DFT results

1. B1 burnt lime, ε_[110] = -2.4%, uniaxial: PBE0 calculated energy band gap 6.0 eV; vs observed: unstrained CaO (NaCl type, Fm-3m): band gap 7.0 eV (approximate value)
2. NbSr₂N₃ in C2/c, ε_biax = +1% in the (001) plane: M08-HX (remark: doubtful: the step to a band edge, which was taken from another method's bands, may not hold here) calculated energy band gap 5.7 eV
3. Ir3Fe3Pd in Cmcm, at 3 GPa: r²SCAN calculated energy band gap 0.0 eV
4. delta′-NbN in P63/mmc, -1.5% uniaxial strain along [11-20]: optB88-vdW calculated energy band gap 0.0 eV; vs observed: unstrained NbN (phase not stated): band gap 0 eV (a metal, no gap)
5. Y₄In₃BN₈ in P3m1, P = 5 GPa: PBE0 calculated energy band gap 1.9 eV
6. CrTaTi₄C₄ in P3m1: HISS calculated energy band gap 0.0 eV
7. titanium(IV) carbide in P6̄m2: HISS calculated energy band gap 0.0 eV
8. Ge2Si in P63/mmc, on the lattice of Ni2Si: r²SCAN calculated energy band gap 0.0 eV
9. AgNb₃ in P4/nmm: GGA-PBEsol calculated energy band gap 0.0 eV; vs observed: AgNb3 (phase not stated): band gap 0 eV (a metal, no gap)
10. copper zinc tin sulphide in Ama2, ε_[100] = +0.8%, uniaxial: HSE calculated energy band gap 0.0 eV
11. Ir₈Fe₃ in C2/m: HSE calculated energy band gap 0.0 eV
12. C₂H₆N₁₀O₂ in P1̄: r2SCAN+D4 calculated energy band gap 3.6 eV
13. ordered Cs₂.₅K₀.₅Bi in P6̄m2: HSE calculated energy band gap 0.2 eV
14. lithium hexahydridoplatinate(IV) in Fm3̄m, ε_[110] = -2%, uniaxial: GGA-PBEsol calculated energy band gap 2.3 eV
15. AgSr₅ in P4/mmm: r2SCAN+D3(BJ)-ATM calculated energy band gap 0.0 eV
16. sulfurous anhydride in Aea2, P = 2 GPa: HSE06+D3 calculated energy band gap 4.1 eV